Calculated properties

formula, symmetry, case, functional, energy of defect formation with the Fermi level at the gap centre [eV]
scheelite-type MoBaO₄, I4₁/a, "F_O center, in the growth that favours it most", r2SCAN with HSE06 band edges, 0.39